compound; space group; system; functional; remark; result
Au₂MgSiS₄; Pmn2₁; -; r2SCAN meta-GGA; -; static dielectric constant 9.9
RbScS₂; P6₃/mmc; -; r2SCAN meta-GGA; without LO-TO splitting; highest zone-center phonon frequency 372 cm⁻¹
K₂PdO₂; Immm; -; CHGNet 0.3.0 (machine-learned potential); without LO-TO splitting; highest zone-center phonon frequency 479 cm⁻¹
BaSrMgMoO6; F-43m; at 15 GPa; r2SCAN meta-GGA; -; "mean electronic relative permittivity 4.582; long-wavelength refractive index (mean over directions) 2.140; birefringence (extraordinary less ordinary index) 0.000"
RbCdYF₆; P312; -; HSE06 hybrid DFT; -; calculated smallest direct gap 7.249 eV
AlB2-type HfB₂; P6/mmm; uniaxial strain ε = +3% along [112̄0]; rev-vdW-DF2; -; "density of states within about 0.2 eV of the Fermi level 0.100 states/eV per atom; energy relative to the unstrained cell 14.92 meV/atom; uniaxial stress, positive in tension 15.62 GPa"
tetragonal scheelite BiVO₄; -; biaxially strained by -2% in the (001) plane; r2SCAN meta-GGA; -; strain normal to the (001) plane 2.279 %
Ta₂CB; P6̄m2; -; r2SCAN meta-GGA; -; resistivity at 300 K 15.9 μΩ cm
KGdTe₂; R3̄m; uniaxial strain ∥ [0001]: +1.6%, transverse dimensions constant; HSE06 hybrid DFT; -; "largest spin moment on one atom 7.070 μB; energy relative to the unstrained cell 1.272 meV/atom; uniaxial stress, positive in tension 0.693 GPa"
Ag2Ga2SeSTe2; C2; -; SevenNet-l3i5 (machine-learned potential); -; formation energy -0.37 eV per atom
NbBS; R3̄m; -; r2SCAN+D3(BJ); -; volume 13.9 Å³ per atom
MoTiSiGe₃; C2; biaxially strained by -1.5% in the (010) plane; r2SCAN meta-GGA; doubtful; energy relative to the unstrained cell 7.196 meV/atom
ordered AlP₀.₄Sb₀.₆; R3m; -; HSE06 hybrid DFT; -; calculated band gap 1.04 eV
Sc₂InAlN₄; Pm; -; SOGGA; -; calculated band gap 1.71 eV
CaScTeSe; R3m; -; DFT (PBEsol); without LO-TO splitting; highest zone-center phonon frequency 230 cm⁻¹
CaY₂AlO; P4/mmm; -; DFT-LDA; -; volume 20.1 Å³ per atom